Calculated properties

## Pd4SiP (110) surface [#141], 6.0 Å thick layer
DFT-r2SCAN results
mean distance to the nearest neighbour: 2.417 Å
distance between the film's outermost nuclei: 3.977 Å
shortest distance between two atoms: 2.386 Å

## Fe3Pd5 (110) surface [#123], 7.6 Å thick layer
DFT-PBEsol results
mean distance to the nearest neighbour: 2.545 Å
distance between the film's outermost nuclei: 5.796 Å
shortest distance between two atoms: 2.490 Å

## C40 NbSi2 (11-20) surface, 4.0 Å thick layer
DFT-r2SCAN results
mean distance to the nearest neighbour: 2.519 Å
distance between the film's outermost nuclei: 2.375 Å
shortest distance between two atoms: 2.478 Å

## In5NP3As (11-20) surface [#160], 6.1 Å thick layer
DFT-r2SCAN results
mean distance to the nearest neighbour: 2.418 Å
distance between the film's outermost nuclei: 4.933 Å
shortest distance between two atoms: 2.079 Å

## CaSn2S5 [#59], 2D sheet, 2-layer-thick film
r²SCAN+D3(BJ) results
mean distance to the nearest neighbour: 2.427 Å
height between the outermost atoms: 15.22 Å
mean spacing of the layers: 8.738 Å

## CaAg3In (100) surface [#107], 4.1 Å thick layer
DFT-r2SCAN results
mean distance to the nearest neighbour: 2.845 Å
distance between the film's outermost nuclei: 3.480 Å
shortest distance between two atoms: 2.759 Å

## Sr3Rh4Zn2, (001) film, about 8 Å thick (on the ordered crystal's own axes), with Pt for the outermost Rh
DFT-PBEsol results
mean distance to the nearest neighbour: 2.698 Å
height between the outermost atoms: 6.583 Å
distance from a replaced site to the nearest atom of the rest of the film: 2.526 Å

## Pb3Zn2S2Te3 [Cm], (010) surface, 8.2 Å film
DFT-HSE06 results
mean distance to the nearest neighbour: 2.570 Å
distance between the film's outermost nuclei: 7.469 Å
shortest distance between two atoms: 2.221 Å